Calculated properties

[r2SCAN meta-GGA] Al4Ge2PtY in R-3m: imaginary part of the interband dielectric function at 0.5 eV = 10, imaginary part of the interband dielectric function at 0.75 eV = 18, imaginary part of the interband dielectric function at 1 eV = 17, imaginary part of the interband dielectric function at 1.25 eV = 12, imaginary part of the interband dielectric function at 1.5 eV = 14, imaginary part of the interband dielectric function at 2 eV = 24
[r2SCAN meta-GGA] MnRhZn2 in Fm-3m: imaginary part of the interband dielectric function at 0.5 eV = 35, imaginary part of the interband dielectric function at 0.75 eV = 26, imaginary part of the interband dielectric function at 1 eV = 26, imaginary part of the interband dielectric function at 1.25 eV = 31, imaginary part of the interband dielectric function at 1.5 eV = 26, imaginary part of the interband dielectric function at 2 eV = 22
[r2SCAN meta-GGA] Mg6Rh5Bi in Immm: imaginary part of the interband dielectric function at 0.5 eV = 69, imaginary part of the interband dielectric function at 0.75 eV = 52, imaginary part of the interband dielectric function at 1 eV = 45, imaginary part of the interband dielectric function at 1.25 eV = 36, imaginary part of the interband dielectric function at 1.5 eV = 26, imaginary part of the interband dielectric function at 2 eV = 16
[r2SCAN meta-GGA] GeSe4Si3Y8 in R-3m: imaginary part of the interband dielectric function at 0.5 eV = 14, imaginary part of the interband dielectric function at 0.75 eV = 13, imaginary part of the interband dielectric function at 1 eV = 13, imaginary part of the interband dielectric function at 1.25 eV = 13, imaginary part of the interband dielectric function at 1.5 eV = 13, imaginary part of the interband dielectric function at 2 eV = 9.9